{"compound": "YRhPtSi2", "space_group": "P4/nmm", "system": "(100) surface plane, YRhPtSi2-terminated, with YRhPtSi2 beneath", "method": "r2SCAN meta-GGA", "mean tensile surface stress (τ_11 + τ_22)/2 [N/m]": 2.7}
{"compound": "HfCo3B2", "space_group": "P6/mmm", "system": "(0001) surface plane, terminated by half a layer of HfB2, with 3 Co beneath", "method": "r2SCAN meta-GGA", "mean tensile surface stress (τ_11 + τ_22)/2 [N/m]": 1.7}